Computed values

[r²SCAN] Cs4HfZrI8Br4 (space group C2/m, #12) (remark: doubtful): effective mass of electrons = 1.25 m_0
[r²SCAN] MnZnAl4Te8 (space group P1, #1), neutral Li interstitial (Li_i), 28-atom supercell, elemental reference states (remark: doubtful: it includes the strain energy of another functional's geometry): defect formation energy = -0.26 eV
[PBEsol] 4H-carborundum, substitutional B on the C site (B_C) (site 1 of 2), -1.6% biaxial strain in the (0001) plane, 1/16 doping (remark: doubtful): substitutional energy = 2.18 eV
[PET-OMat-S+D3(BJ) (machine-learned potential)] BiVC2 (space group P6_3mc, #186), 2D sheet, N = 2 layers: energy of cleavage = 0.70 J/m^2
[PBE] GaAlN2 (space group Pmc2_1, #26), (010)-oriented surface, 16.5 Å thick film: specific surface energy = 1.63 J/m^2
[BLYP] ZrTi4N5 (space group C2/m, #12), (100)-oriented surface, 4.4 Å thick film (remark: doubtful: it includes the strain energy of another functional's geometry): specific surface energy = 2.38 J/m^2
[rev-vdW-DF2] θ-tantalum mononitride (space group P-6m2, #187), (11-20)-oriented surface, 10.2 Å thick film (remark: doubtful: it includes the strain energy of another functional's geometry): specific surface energy = 3.54 J/m^2
[MACE-MPA-0+D3(BJ) (machine-learned potential)] LuBiV2O8 (space group I-4): incompressibility = 146 GPa
[PET-OMat-S (machine-learned potential)] LuRu2Si2 (space group I4/mmm, #139), substitutional Ge on the Si site (Ge_Si), 1 out of 10: substitutional energy = 0.71 eV
[WC] V2F3Br3, 2D sheet: net spin moment = 0.50 Bohr magnetons per atom
[PBEsol] HfZrTi2O8 (space group I-4), neutral O vacancy (site 2 of 2), 24-atom cell, from the pure elements (remark: doubtful: it includes the strain energy of another functional's geometry): defect formation energy = 5.95 eV
[PET-OMAD-S (machine-learned potential)] LiAg2Ga (space group Fm-3m, #225), substitutional Sn on the Ga site (Sn_Ga), 1 out of 8: substitutional energy = -0.01 eV